Simulation summary

| Compound | Space group | Functional | Result | observed |
|---|---|---|---|---|
| BaCdAsF | P4/nmm | r2SCAN | frequency of the highest phonon mode 327 1/cm; frequency of the highest longitudinal optical (LO) mode at the Γ point 327 1/cm; average phonon frequency 136 1/cm; Debye characteristic temperature from the first moment of the phonon spectrum 260 K; maximum phonon gap 0 1/cm; ZPVE 25.2 meV atom⁻¹ | - |
| PtCuPS2 | Cmc21 | HSE06 + SOC | intrinsic thermopower at 600 K 67 uV/K; intrinsic thermopower at 900 K 51 uV/K | - |
| SnSrLi2S4 | I-42m | r2SCAN | powder SHG coefficient 6.75 pm/V; maximum SHG coefficient d for parallel pump and harmonic polarizations 9.22 pm/V; Miller δ 0.139 pm/V | - |
| NASICON Zr2Na4Si3O12 | - | HSE06 | optical dielectric constant 2.82; refraction index 1.68; birefringence Δn 0.030; below-bandgap Fresnel reflectance 0.064; electronic contribution to the polarizability 24.3 Å³ per formula unit | refractive index 1.692 (hexagonal, at 589 nm, along c) |